First-principles data

amorphous HfO₂ with 6.7 OH/nm², Ge2H6 adsorbed, 1.19 nm² supercell | transition-state theory on rev-vdW-DF2//r2SCAN+rVV10 (remark: not checked against measurements; one patch of a glass that a learned potential made) | molecular desorption activation energy from the local Arrhenius slope at 250 °C: 0.39 eV | common logarithm of k_des in s⁻¹ for the molecularly adsorbed species leaving intact at 150 °C: 10.7 | common logarithm of k_des in s⁻¹ for the molecularly adsorbed species leaving intact at 250 °C: 11.7 | common logarithm of k_des in s⁻¹ for the molecularly adsorbed species leaving intact at 350 °C: 12.2 | common logarithm of k_des in s⁻¹ for the molecularly adsorbed species leaving intact at 450 °C: 12.6
bare Ru(0001) surface, tris(acetylacetonato)ruthenium adsorbed on a full inhibitor layer of acetic acid (bound by AcOH → C2H3O2* + ½ H2; 7.6 per nm²), less one molecule per cell,, 1.57 nm² supercell | transition-state theory on optB88-vdW//r2SCAN+rVV10 (remark: not checked against measurements; with estimated vibrations) | molecular desorption activation energy from the local Arrhenius slope at 250 °C: 1.26 eV | common logarithm of k_des in s⁻¹ for the molecularly adsorbed species leaving intact at 150 °C: 4.5 | common logarithm of k_des in s⁻¹ for the molecularly adsorbed species leaving intact at 250 °C: 7.4 | common logarithm of k_des in s⁻¹ for the molecularly adsorbed species leaving intact at 350 °C: 9.3
amorphous Si3N4 with 4.3 NH2 and 4.3 NH per nm², bis(hexafluoroacetylacetonato)copper adsorbed, 2.33 nm² cell | transition-state theory on r2SCAN+rVV10 (remark: not checked against measurements; a lower, reacted state exists; one patch of a glass that a learned potential made; the slab has a lower form) | molecular desorption activation energy from the local Arrhenius slope at 250 °C: 1.61 eV | log10 of the frequency factor for molecular desorption in s⁻¹ at 250 °C: 18.9 | common logarithm of k_des in s⁻¹ for the molecularly adsorbed species leaving intact at 150 °C: -0.3 | common logarithm of k_des in s⁻¹ for the molecularly adsorbed species leaving intact at 250 °C: 3.4 | common logarithm of k_des in s⁻¹ for the molecularly adsorbed species leaving intact at 350 °C: 5.9 | common logarithm of k_des in s⁻¹ for the molecularly adsorbed species leaving intact at 450 °C: 7.6
W(110) surface covered by half a monolayer of oxygen on triply coordinated sites in a (2×1) pattern, MoCl5 adsorbed on a full inhibitor layer of butanethiol (bound by BuSH → C4H9S* + ½ H2; 5.3 per nm²), 1.70 nm² supercell | transition-state theory on rev-vdW-DF2//r2SCAN+rVV10 (remark: not checked against measurements; each molecule is taken to wait as the bound ion; the adsorbed precursor is ionized, so this holds only at about one per cell; with estimated vibrations) | molecular desorption activation energy from the local Arrhenius slope at 400 °C: 0.99 eV | common logarithm of k_des in s⁻¹ for the molecularly adsorbed species leaving intact at 250 °C: 7.2 | common logarithm of k_des in s⁻¹ for the molecularly adsorbed species leaving intact at 400 °C: 9.4 | common logarithm of k_des in s⁻¹ for the molecularly adsorbed species leaving intact at 550 °C: 10.7
clean TiN (100) facet, MoCl5 adsorbed on a full inhibitor layer of 1,2-ethanedithiol (bound by ethanedithiol → C2H5S2* + ½ H2; 3.4 per nm²), 1.78 nm² supercell | transition-state theory on rev-vdW-DF2//r2SCAN+rVV10 (remark: not checked against measurements; it binds more strongly between the inhibitors; its electronic state is in doubt; the adsorbed precursor is ionized, so this holds only at about one per cell; the reference layer relaxed to a lower form; with estimated vibrations) | molecular desorption activation energy from the local Arrhenius slope at 400 °C: 1.34 eV | common logarithm of k_des in s⁻¹ for the molecularly adsorbed species leaving intact at 250 °C: 3.9 | common logarithm of k_des in s⁻¹ for the molecularly adsorbed species leaving intact at 400 °C: 6.8 | common logarithm of k_des in s⁻¹ for the molecularly adsorbed species leaving intact at 550 °C: 8.6
bare Cu(111) surface, bis(ethylcyclopentadienyl)ruthenium adsorbed on a full inhibitor layer of thiophene (bound by thiophene → C4H3S* + ½ H2; 4.7 per nm²), less one molecule per cell,, 1.48 nm² supercell | transition-state theory on rev-vdW-DF2//r2SCAN+rVV10 (remark: not checked against measurements; with estimated vibrations) | molecular desorption activation energy from the local Arrhenius slope at 250 °C: 0.71 eV | common logarithm of k_des in s⁻¹ for the molecularly adsorbed species leaving intact at 150 °C: 9.8 | common logarithm of k_des in s⁻¹ for the molecularly adsorbed species leaving intact at 250 °C: 11.4 | common logarithm of k_des in s⁻¹ for the molecularly adsorbed species leaving intact at 350 °C: 12.5
amorphous InGaZnO₄ with 6.9 OH/nm², tetrakis(ethylmethylamido)hafnium adsorbed, 2.33 nm² supercell | transition-state theory on r2SCAN+rVV10 (remark: not checked against measurements; includes a rearrangement of the surface; one patch of a glass that a learned potential made; the adsorbed molecule has a nearly broken bond; the slab has a lower form) | molecular desorption activation energy from the local Arrhenius slope at 250 °C: 2.49 eV | log10 of the frequency factor for molecular desorption in s⁻¹ at 250 °C: 22.4 | common logarithm of k_des in s⁻¹ for the molecularly adsorbed species leaving intact at 150 °C: -7.3 | common logarithm of k_des in s⁻¹ for the molecularly adsorbed species leaving intact at 250 °C: -1.6 | common logarithm of k_des in s⁻¹ for the molecularly adsorbed species leaving intact at 350 °C: 2.2 | common logarithm of k_des in s⁻¹ for the molecularly adsorbed species leaving intact at 450 °C: 5.0
hydroxylated monoclinic ZrO2(-111), with 4.5 bridging OH per nm², bis(acetylacetonato)dicarbonylruthenium adsorbed, 1.33 nm² cell | transition-state theory on ωB97M-V//r2SCAN+rVV10 (remark: not checked against measurements; crowded by its periodic images; includes a rearrangement of the surface; the adsorbed molecule has a nearly broken bond) | molecular desorption activation energy from the local Arrhenius slope at 250 °C: 2.17 eV | common logarithm of k_des in s⁻¹ for the molecularly adsorbed species leaving intact at 150 °C: -4.4 | common logarithm of k_des in s⁻¹ for the molecularly adsorbed species leaving intact at 250 °C: 0.6 | common logarithm of k_des in s⁻¹ for the molecularly adsorbed species leaving intact at 350 °C: 3.9 | common logarithm of k_des in s⁻¹ for the molecularly adsorbed species leaving intact at 450 °C: 6.3
methylated amorphous SiO₂ with 2.8 × 10¹⁴ Si-CH₃/cm² and 1.4 × 10¹⁴ OH/cm² (SiOCH model), (1,3-cyclohexadiene)(methylcyclopentadienyl)iridium adsorbed on a full inhibitor layer of (dimethylamino)trimethylsilane (bound by SiMe3(NMe2) + H* → SiC3H9* + C2H7N; 0.7 per nm²), 1.45 nm² supercell | transition-state theory on r2SCAN+rVV10 (remark: not checked against measurements; one patch of a glass that a learned potential made; the slab may have a lower form; with estimated vibrations) | molecular desorption activation energy from the local Arrhenius slope at 250 °C: 0.55 eV | log10 of the frequency factor for molecular desorption in s⁻¹ at 250 °C: 18.3 | common logarithm of k_des in s⁻¹ for the molecularly adsorbed species leaving intact at 150 °C: 11.7 | common logarithm of k_des in s⁻¹ for the molecularly adsorbed species leaving intact at 250 °C: 12.9
bare amorphous Al₂O₃ substrate, tricarbonyl(trimethylenemethane)ruthenium adsorbed on a full inhibitor layer of (dimethylamino)trimethylsilane (bound by SiMe3(NMe2) → SiC4H12N* + CH3*; 0.9 per nm²), 1.11 nm² supercell | transition-state theory on HSE06-D3(BJ)//r2SCAN+rVV10 (remark: not checked against measurements; one patch of a glass that a learned potential made; with estimated vibrations) | molecular desorption activation energy from the local Arrhenius slope at 250 °C: 0.90 eV | common logarithm of k_des in s⁻¹ for the molecularly adsorbed species leaving intact at 150 °C: 6.8 | common logarithm of k_des in s⁻¹ for the molecularly adsorbed species leaving intact at 250 °C: 8.9 | common logarithm of k_des in s⁻¹ for the molecularly adsorbed species leaving intact at 350 °C: 10.3
hydroxylated w-ZnO(0001) with 5.6 bridging OH nm⁻², HfCl4 adsorbed on a full inhibitor layer of butanethiol (bound by BuSH + OH* → C4H9S* + H2O; 5.5 per nm²), less one molecule per cell,, 1.44 nm² supercell | transition-state theory on HSE06-D3(BJ)//r2SCAN+rVV10 (remark: not checked against measurements; the polar slab has an unscreened field; with estimated vibrations) | molecular desorption activation energy from the local Arrhenius slope at 250 °C: 0.96 eV | common logarithm of k_des in s⁻¹ for the molecularly adsorbed species leaving intact at 150 °C: 6.5 | common logarithm of k_des in s⁻¹ for the molecularly adsorbed species leaving intact at 250 °C: 8.7 | common logarithm of k_des in s⁻¹ for the molecularly adsorbed species leaving intact at 350 °C: 10.2
bare Rh(111) surface, MoO2Cl2 adsorbed, 0.99 nm² supercell | transition-state theory on rev-vdW-DF2//r2SCAN+rVV10 (remark: this method missed its lab check on desorption; its electronic state is in doubt; r2SCAN+rVV10's magnetism here may be an artefact) | molecular desorption activation energy from the local Arrhenius slope at 250 °C: 1.71 eV | common logarithm of k_des in s⁻¹ for the molecularly adsorbed species leaving intact at 150 °C: -3.1 | common logarithm of k_des in s⁻¹ for the molecularly adsorbed species leaving intact at 250 °C: 0.8 | common logarithm of k_des in s⁻¹ for the molecularly adsorbed species leaving intact at 350 °C: 3.4 | common logarithm of k_des in s⁻¹ for the molecularly adsorbed species leaving intact at 450 °C: 5.3
bare RuO2(110), HfCl4 adsorbed, 1.18 nm² cell | transition-state theory on optB88-vdW//r2SCAN+rVV10 (remark: not checked against measurements; its electronic state is in doubt; r2SCAN+rVV10's magnetism here may be an artefact) | molecular desorption activation energy from the local Arrhenius slope at 250 °C: 3.13 eV | common logarithm of k_des in s⁻¹ for the molecularly adsorbed species leaving intact at 150 °C: -19.6 | common logarithm of k_des in s⁻¹ for the molecularly adsorbed species leaving intact at 250 °C: -12.4 | common logarithm of k_des in s⁻¹ for the molecularly adsorbed species leaving intact at 350 °C: -7.6 | common logarithm of k_des in s⁻¹ for the molecularly adsorbed species leaving intact at 450 °C: -4.1
Mo(110) surface covered by half a monolayer of oxygen on triply coordinated sites in a (2×1) pattern, tricarbonyl(trimethylenemethane)ruthenium adsorbed on a full inhibitor layer of (dimethylamino)trimethylsilane (bound by SiMe3(NMe2) → SiC3H9* + C2H6N*; 1.1 per nm²), less one molecule per cell,, 1.82 nm² supercell | transition-state theory on r2SCAN+rVV10 (remark: not checked against measurements; with estimated vibrations) | molecular desorption activation energy from the local Arrhenius slope at 250 °C: 0.69 eV | log10 of the frequency factor for molecular desorption in s⁻¹ at 250 °C: 17.6 | common logarithm of k_des in s⁻¹ for the molecularly adsorbed species leaving intact at 150 °C: 9.4 | common logarithm of k_des in s⁻¹ for the molecularly adsorbed species leaving intact at 250 °C: 10.9 | common logarithm of k_des in s⁻¹ for the molecularly adsorbed species leaving intact at 350 °C: 12.0
a-MoO₃ with 4.1 OH/nm² (Mo native oxide model), bis(ethylcyclopentadienyl)ruthenium adsorbed on a full inhibitor layer of aniline (bound by aniline + OH* → C6H6N* + H2O; 2.7 per nm²), 1.46 nm² supercell | transition-state theory on rev-vdW-DF2//r2SCAN+rVV10 (remark: not checked against measurements; one patch of a glass that a learned potential made; with estimated vibrations) | molecular desorption activation energy from the local Arrhenius slope at 250 °C: 0.71 eV | common logarithm of k_des in s⁻¹ for the molecularly adsorbed species leaving intact at 150 °C: 9.7 | common logarithm of k_des in s⁻¹ for the molecularly adsorbed species leaving intact at 250 °C: 11.4 | common logarithm of k_des in s⁻¹ for the molecularly adsorbed species leaving intact at 350 °C: 12.5
Si0.5Ge0.5(100), with OH on each dimer's Si and H on its Ge, on alternate sides of the row, HfCl4 adsorbed on a full inhibitor layer of (dimethylamino)trimethylsilane (bound by SiMe3(NMe2) + H* → SiC3H9* + C2H7N; 3.3 per nm²), less one molecule per cell,, 1.22 nm² cell | transition-state theory on ωB97M-V//r2SCAN+rVV10 (remark: not checked against measurements; one random arrangement of the alloy; with estimated vibrations) | molecular desorption activation energy from the local Arrhenius slope at 250 °C: 1.34 eV | common logarithm of k_des in s⁻¹ for the molecularly adsorbed species leaving intact at 150 °C: 2.0 | common logarithm of k_des in s⁻¹ for the molecularly adsorbed species leaving intact at 250 °C: 5.0 | common logarithm of k_des in s⁻¹ for the molecularly adsorbed species leaving intact at 350 °C: 7.1